Al adatom on RhAl(210) (CsCl prototype, Al-terminated), most stable termination, unreconstructed by RPBE + transition-state theory with r2SCAN vibrations (remark: the same calculation in r2SCAN missed its lab check on pure metals' adatoms) => log10 of the defect diffusion coefficient in cm²/s at 300 °C perpendicular to [001] -10.1, log10 of the surface mass-transport diffusivity δD (cm³/s) at 100 °C across [001], stoichiometric crystal -38.6, log10 of the surface mass-transport diffusivity δD (cm³/s) at 300 °C across [001], stoichiometric crystal -28.2, log10 of the surface mass-transport diffusivity δD (cm³/s) at 400 °C across [001], stoichiometric crystal -25.3
AlAu (P21/m), Al_Au–V_Au defect complex, beta = 92° by PBEsol + transition-state theory with r2SCAN vibrations (remark: the same calculation in r2SCAN missed its lab check on diffusion in compounds; a lower path may exist; the path runs obliquely to this direction) => log10 of the defect's own diffusion coefficient in cm²/s at 300 °C across (001) -13.7